DFT results

PET-OMat-S (machine-learned potential) gives Y2Co3RuSi2Ge2 [Pmm2, no. 25] ((1+1) SL) a Voigt–Reuss–Hill shear modulus of 72.37 GPa, a modulus of elasticity (Hill average) of 183.9 GPa, an ω_max(Γ) of the simulation cell of 434.7 cm⁻¹, a VRH Poisson's ratio of 0.271, a longitudinal sound velocity v_l (polycrystalline) of 5.780 km s⁻¹ and an aggregate shear-wave velocity V_S of 3.241 km s⁻¹.